First-principles data

InAs/InAlSb (In fraction 0.25) heterojunction, (001) orientation, at the in-plane lattice constant of In0.875Al0.125As
functional: HSE06+SOC
electron barrier from the first layer into the second: 1.28 eV
hole barrier from the first layer into the second: -0.445 eV
computed first layer's gap: 0.308 eV
computed second layer's gap: 1.14 eV

GaAsSb (Sb fraction 0.9375)/AlAsSb (Sb fraction 0.875) heterojunction, (001) orientation, at the in-plane lattice constant of GaSb
functional: HSE06+SOC
electron barrier from the first layer into the second: 0.506 eV
hole barrier from the first layer into the second: 0.503 eV
computed first layer's gap: 0.500 eV
computed second layer's gap: 1.51 eV